First-principles data

LiOH, V_H⁰ center in a sheet, 24-atom supercell, elemental reference states by MACE-MPA-0 (machine-learned potential) => defect formation energy 3.25 eV
Cr₂VO₄ (space group Fd3̄m, No. 227), Vac_V⁰ center, 28-atom supercell, elemental reference states by DFT-PBE (remark: doubtful: it includes the strain energy of another functional's geometry) => defect formation energy -0.02 eV
LiF, V_F⁰ center, Li-rich limit, 54-atom supercell by DFT-PBEsol (remark: doubtful: it includes the strain energy of another functional's geometry) => defect formation energy 1.07 eV
SiCO₄ (space group C222₁, No. 20), Oᵢ⁰ center, 24-atom supercell, elemental reference states by SCAN (remark: doubtful: it includes the strain energy of another functional's geometry) => defect formation energy 1.96 eV
Hf₃Si₃P₈ (space group Imm2, No. 44), Pᵢ⁰ center, 28-atom supercell, elemental reference states by DFT-PBEsol (remark: doubtful: it includes the strain energy of another functional's geometry) => defect formation energy 0.85 eV
LiRuIn₂ (space group Fm3̄m, No. 225), V_Ru⁰ center, 32-atom supercell, elemental reference states by PET-OMat-S (machine-learned potential) => defect formation energy -0.31 eV
Ge₂Si (space group P3m1, No. 156), V_Si⁰ center (site 4 of 4), Si-rich limit, 36-atom supercell by PET-OMat-S (machine-learned potential) => defect formation energy 2.71 eV
Si₃CGe₂ (space group P3m1, No. 156), V_C⁰ center (4-fold site), 36-atom supercell, elemental reference states by PW91 (remark: doubtful: it includes the strain energy of another functional's geometry) => defect formation energy -1.81 eV
2H-NbS₂ (space group P6₃/mmc, No. 194), Nᵢ⁰ center, Nb-rich limit, 24-atom supercell by PET-MAD-S 1.6 (machine-learned potential) (remark: doubtful: it includes the strain energy of another functional's geometry) => defect formation energy 1.58 eV
ordered Sn₀.₂₅Si₀.₇₅O₂ (space group Cmmm, No. 65), V_Si⁰ center (site 1 of 2), 24-atom supercell, elemental reference states by rSCAN (remark: doubtful: it includes the strain energy of another functional's geometry) => defect formation energy 14.09 eV
Zr₃CN₂ (space group P1̄, No. 2), V_Zr⁰ center (next to 2 C and 4 N), 24-atom supercell, elemental reference states by PET-MAD-S 1.6 (machine-learned potential) => defect formation energy 4.97 eV
SnO, V_O⁰ center in a sheet, O-rich limit, 36-atom supercell by DFT-PBE => defect formation energy 3.95 eV
ordered Ge₂.₅Sn₀.₅N₄ (space group Pm, No. 6), V_N⁰ center (site 5 of 8), 28-atom supercell, elemental reference states by DFT-PBE => defect formation energy 0.86 eV
MnP-type PtSi, V_Si⁰ center, Si-rich limit, 32-atom supercell by DFT-PBEsol => defect formation energy 0.99 eV
LaIrSi3 (space group I4mm), neutral Ir vacancy, 45-atom cell, from the pure elements by PET-OMAD-S (machine-learned potential) => defect formation energy 3.52 eV
BiSbTe3, neutral Bi-on-Te antisite (next to 2 Bi and 1 Sb) in a sheet, 20-atom cell, from the pure elements by PBE+D3(BJ) (remark: doubtful: it includes the strain energy of another functional's geometry) => defect formation energy 1.12 eV
β-LiPb, V_Li⁰ center, Pb-rich limit, 32-atom supercell by PBE+D3 (remark: doubtful) => defect formation energy 0.34 eV
Sn₅SiGe₆ (space group P31m, No. 157), Liᵢ⁰ center, 36-atom supercell, elemental reference states by DFT-PBEsol (remark: doubtful: it includes the strain energy of another functional's geometry) => defect formation energy -0.45 eV
NbW₂ (space group I4/mmm, No. 139), W_Nb⁰ center, W-rich limit, 27-atom supercell by DFT-PBE => defect formation energy -0.13 eV
ordered In₀.₅Ga₀.₅N (space group P4̄m2, No. 115), Gaᵢ⁰ center, 32-atom supercell, elemental reference states by DFT-PBEsol => defect formation energy 5.14 eV
Ga4Al4P5As3 (space group Cm), neutral H interstitial, 32-atom cell, from the pure elements by DFT-PBEsol (remark: doubtful) => defect formation energy 1.78 eV
PtGeSb₂Te₅ (space group P3m1, No. 156), V_Sb⁰ center (site 2 of 2), 36-atom supercell, elemental reference states by MACE-MPA-0 (machine-learned potential) (remark: doubtful: it includes the strain energy of another functional's geometry) => defect formation energy -0.21 eV
GaAlNP (space group P3m1, No. 156), Pᵢ⁰ center, 32-atom supercell at +0.8% equibiaxial strain parallel to (0001), pure elements as reservoirs by DFT-PBE => defect formation energy 2.52 eV
ordered W₀.₅Mo₀.₅SSe (space group P6̄m2, No. 187), V_Se⁰ center, 24-atom supercell, elemental reference states by MACE-MPA-0 (machine-learned potential) (remark: doubtful: it includes the strain energy of another functional's geometry) => defect formation energy 2.06 eV
Nb2WCN2 (space group P3m1), neutral Nb vacancy (next to 3 C and 3 N), 24-atom cell, from the pure elements by PET-OMAD-S (machine-learned potential) => defect formation energy 3.88 eV
ordered Sn₀.₁₂₅Si₀.₃₇₅Ge₀.₅ (space group Amm2, No. 38), V_Ge⁰ center (next to 4 Si), 32-atom supercell at -2% equibiaxial strain parallel to (001), pure elements as reservoirs by DFT-PBEsol (remark: doubtful: it includes the strain energy of another functional's geometry) => defect formation energy 3.34 eV
Ta5NbN6 (space group Pm), neutral Nb-on-Ta antisite (site 4 of 5), 24-atom cell, from the pure elements by DFT-r2SCAN => defect formation energy 0.04 eV
InGa₂Sb₃ (space group P3m1, No. 156), V_Sb⁰ center (next to 3 Ga and 1 In), 24-atom supercell, elemental reference states by PBE+D3 => defect formation energy 2.31 eV
GaAlN2 (space group P3m1), neutral Al-on-Ga antisite (site 1 of 3), 48-atom cell, from the pure elements by DFT-PBE => defect formation energy -1.91 eV
In₂Ga₄Sb₃As₃ (space group P3m1, No. 156), As_Sb⁰ center (site 2 of 3), 36-atom supercell, elemental reference states by PBE+D3 (remark: doubtful: it includes the strain energy of another functional's geometry) => defect formation energy -0.27 eV
HfGeSi₂O₈ (space group Pmm2, No. 25), Hᵢ⁰ center, 24-atom supercell, elemental reference states by MACE-MPA-0 (machine-learned potential) => defect formation energy 0.34 eV
zinc-blende AlP, P_Al⁰ center, P-rich limit, 54-atom supercell by DFT (LDA) (remark: doubtful: it includes the strain energy of another functional's geometry) => defect formation energy 1.61 eV